Simulation summary

Task: estimate the MACE-MPA-0 (machine-learned potential) result for Fe3Co [Immm].
Answer: bulk modulus B 215 GPa